Calculated properties

| formula | space group | system | functional | remark | result |
|---|---|---|---|---|---|
| AgAl<sub>2</sub>Cu<sub>2</sub> | P4/mbm, #127 | - | LDA | - | mean density of states in a window of roughly ±0.2 eV centred on E<sub>F</sub> 0.267 states/eV per atom |
| Ni3Sb2As2 | P21/c | (010) surface, 15.9 Å film | LDA | - | mean density of states in a window of roughly ±0.2 eV centred on E<sub>F</sub> 0.565 states/eV per atom |
| Ir<sub>2</sub>Rh | Immm, #71 | (001) face, 4.0 Å thick | LDA | - | mean density of states in a window of roughly ±0.2 eV centred on E<sub>F</sub> 1.955 states/eV per atom |
| Au<sub>2</sub>BaMgZn | - | (100)-oriented film, thickness ≈ 9 Å, Pd substituted for the outermost Au | HSE06 | - | mean density of states in a window of roughly ±0.2 eV centred on E<sub>F</sub> 0.397 states/eV per atom |
| RuTi<sub>3</sub>Zn<sub>2</sub> | P4/mmm, #123 | (101) face, 8.8 Å thick | HSE06 | - | mean density of states in a window of roughly ±0.2 eV centred on E<sub>F</sub> 0.474 states/eV per atom |
| Au<sub>5</sub>Ta | C2/m, #12 | (100) face, 11.9 Å thick | SCAN+rVV10 | - | mean density of states in a window of roughly ±0.2 eV centred on E<sub>F</sub> 0.377 states/eV per atom |
| Nb<sub>4</sub>Pt | Fmmm, #69 | (100) face, 6.9 Å thick | mBEEF | - | mean density of states in a window of roughly ±0.2 eV centred on E<sub>F</sub> 1.344 states/eV per atom |
| ScRuNiSi2 | I-4m2 | - | LDA | - | mean density of states in a window of roughly ±0.2 eV centred on E<sub>F</sub> 0.496 states/eV per atom |
| HfSiTi | Pnma, #62 | (010) face, 9.1 Å thick | LDA | - | mean density of states in a window of roughly ±0.2 eV centred on E<sub>F</sub> 1.012 states/eV per atom |
| Pd<sub>5</sub>V<sub>4</sub> | - | (001)-oriented film, thickness ≈ 7 Å, Ag substituted for the outermost Pd | r2SCAN | doubtful: this method may have relaxed the cell to another structure than the given one | mean density of states in a window of roughly ±0.2 eV centred on E<sub>F</sub> 0.712 states/eV per atom |
| HfMo<sub>2</sub>Nb<sub>6</sub> | - | (001)-oriented film, thickness t ≈ 9 Å (ordered-cell indices), Ta substitution at the outermost Nb sites | MS-B86bl | - | mean density of states in a window of roughly ±0.2 eV centred on E<sub>F</sub> 0.967 states/eV per atom |
| LaZr<sub>8</sub> | I4/mmm, #139 | - | r²SCAN+SOC | - | mean density of states in a window of roughly ±0.2 eV centred on E<sub>F</sub> 1.392 states/eV per atom |
| La<sub>4</sub>Sr | I4/mmm, #139 | (110) face, 7.8 Å thick | optB88-vdW | doubtful | mean density of states in a window of roughly ±0.2 eV centred on E<sub>F</sub> 1.524 states/eV per atom |
| Ca<sub>2</sub>CdPt<sub>2</sub> | - | (010)-oriented film, thickness ≈ 9 Å, Pd substituted for the outermost Pt | BLYP | - | mean density of states in a window of roughly ±0.2 eV centred on E<sub>F</sub> 0.390 states/eV per atom |
| AuPd<sub>2</sub>Pt | R-3m, #166 | (10-10) face, 8.0 Å thick | HSE06 | - | mean density of states in a window of roughly ±0.2 eV centred on E<sub>F</sub> 0.739 states/eV per atom |
| MoNb<sub>2</sub>TaW<sub>2</sub> | - | (100)-oriented film, thickness t ≈ 10 Å (ordered-cell indices), Co substitution at the outermost Mo sites | r2SCAN | - | mean density of states in a window of roughly ±0.2 eV centred on E<sub>F</sub> 0.893 states/eV per atom; near-E<sub>F</sub> spin polarization -4.39 %; largest atomic spin magnetic moment 1.805 μ_B |
| CCr<sub>2</sub>Sc<sub>2</sub>Si<sub>2</sub> | C2/m, #12 | - | r²SCAN+SOC | - | mean density of states in a window of roughly ±0.2 eV centred on E<sub>F</sub> 0.334 states/eV per atom |
| Ni<sub>5</sub>Pd<sub>2</sub>Pt<sub>2</sub> | C2/m, #12 | (100) face, 20.8 Å thick | N12 | - | mean density of states in a window of roughly ±0.2 eV centred on E<sub>F</sub> 1.638 states/eV per atom; near-E<sub>F</sub> spin polarization -59.02 %; largest atomic spin magnetic moment 0.696 μ_B |
| SiTi<sub>8</sub> | I4/mmm, #139 | (100) face, 4.3 Å thick | WC | - | mean density of states in a window of roughly ±0.2 eV centred on E<sub>F</sub> 1.492 states/eV per atom |
| rutile molybdenum dioxide | - | (110) face, 6.9 Å thick | PBEsol | - | mean density of states in a window of roughly ±0.2 eV centred on E<sub>F</sub> 0.450 states/eV per atom |
| Rh<sub>3</sub>W | Pmmn, #59 | (001) face, 14.2 Å thick | HSE06 | - | mean density of states in a window of roughly ±0.2 eV centred on E<sub>F</sub> 0.706 states/eV per atom |
| In<sub>4</sub>LaPd | Cmcm, #63 | (110) face, 4.4 Å thick | PBEsol | - | mean density of states in a window of roughly ±0.2 eV centred on E<sub>F</sub> 0.702 states/eV per atom |
| Ag<sub>2</sub>GaS<sub>4</sub>Sr | - | (100)-oriented film, thickness t ≈ 10 Å (ordered-cell indices), Se substitution at the outermost S sites | r2SCAN | - | mean density of states in a window of roughly ±0.2 eV centred on E<sub>F</sub> 0.446 states/eV per atom |
| AuCu3-type Tl<sub>3</sub>Yb | - | (111) face, 10.9 Å thick | MVS | doubtful | mean density of states in a window of roughly ±0.2 eV centred on E<sub>F</sub> 0.690 states/eV per atom |
| Cu<sub>2</sub>Y<sub>3</sub>Zn<sub>4</sub> | C2/m, #12 | (001) face, 7.6 Å thick | PBEsol | - | mean density of states in a window of roughly ±0.2 eV centred on E<sub>F</sub> 0.958 states/eV per atom |
| Se<sub>4</sub>SnTa<sub>2</sub> | Imm2, #44 | - | HISS | - | mean density of states in a window of roughly ±0.2 eV centred on E<sub>F</sub> 0.295 states/eV per atom |
| La2PtPd2 | Immm | - | PBEsol | - | mean density of states in a window of roughly ±0.2 eV centred on E<sub>F</sub> 0.560 states/eV per atom |
| F<sub>6</sub>NbZn | P312, #149 | (11-20) face, 10.0 Å thick | PBEsol | - | mean density of states in a window of roughly ±0.2 eV centred on E<sub>F</sub> 1.205 states/eV per atom |
| Nb<sub>2</sub>S<sub>6</sub>W | C2/m, #12 | 2D slab, 2 ML | r²SCAN-L | doubtful | mean density of states in a window of roughly ±0.2 eV centred on E<sub>F</sub> 0.344 states/eV per atom |
| AuPt<sub>2</sub>Y<sub>3</sub>Zn<sub>3</sub> | P-62m, #189 | (10-10) face, 12.6 Å thick | r²SCAN+SOC | - | mean density of states in a window of roughly ±0.2 eV centred on E<sub>F</sub> 0.679 states/eV per atom |
| AsBBaIr<sub>2</sub> | I4mm, #107 | (100) face, 11.9 Å thick | HSE06 | - | mean density of states in a window of roughly ±0.2 eV centred on E<sub>F</sub> 0.221 states/eV per atom |
| Pt2PdGe4 | R-3m | (11-20) surface, 9.9 Å film | AM05 | - | mean density of states in a window of roughly ±0.2 eV centred on E<sub>F</sub> 0.409 states/eV per atom |